Simulation summary

Compound & System & Method & Result \\
\hline
Ni in place of one Al atom 1.1 Å below the Al-terminated Al3Ti(110) surface & - & rev-vdW-DF2 & height of Ni above the clean surface's top atoms -1.24 Å; displacement of Ni from the lattice site 0.13 Å; distance from Ni to the nearest Al 2.66 Å; distance from Ni to the nearest Ti 2.78 Å; Bader charge of Ni -1.05 e; largest displacement of a host atom 0.19 Å \\
Ni_Al in RhAl(110) (top surface layer, Al/Rh-terminated) & - & rev-vdW-DF2 & height of Ni above the clean surface's top atoms -0.09 Å; displacement of Ni from the lattice site 0.09 Å; distance from Ni to the nearest Rh 2.61 Å; distance from Ni to the nearest Al 2.87 Å; Bader charge of Ni 0.00 e; largest displacement of a host atom 0.13 Å \\
Ni replacing one Rh atom at a depth of 0.8 Å in Si-terminated RhSi(011) (MnP structure) & axis convention b < a < c & rev-vdW-DF2 & height of Ni above the clean surface's top atoms -0.82 Å; displacement of Ni from the lattice site 0.05 Å; distance from Ni to the nearest Si 2.35 Å; distance from Ni to the nearest Rh 2.74 Å; Bader charge of Ni -0.24 e; largest displacement of a host atom 0.09 Å \\
Ni in place of one W atom 2.2 Å below the W(110) surface & - & rev-vdW-DF2 & height of Ni above the clean surface's top atoms -2.31 Å; displacement of Ni from the lattice site 0.14 Å; distance from Ni to the nearest W 2.65 Å; Bader charge of Ni -0.30 e; largest displacement of a host atom 0.09 Å \\